Within HSE06, on the structure from r2SCAN, of the electrons alone, at long wavelengths, Li<sub>2</sub>ZnSe<sub>2</sub> (P3m1) is found to have a refractive index in HSE06 of 2.304 and a birefringence in HSE06 of 0.042.
KMgPO<sub>4</sub> (Pna2<sub>1</sub>) was studied in HSE06, on the structure from r2SCAN+rVV10, of the electrons alone, at long wavelengths, where its refractive index in HSE06 equals 1.508 and its birefringence in HSE06 equals 0.018.
CsBrClF (Cm) was studied in HSE06, on the structure from r2SCAN, of the electrons alone, at long wavelengths, where its refractive index in HSE06 equals 1.651 and its birefringence in HSE06 equals 0.381.
Within HSE06, on the structure from r2SCAN+rVV10, of the electrons alone, at long wavelengths, AgAlSiTe<sub>4</sub> (I-4) is found to have a refractive index in HSE06 of 2.855 and a birefringence in HSE06 of 0.013.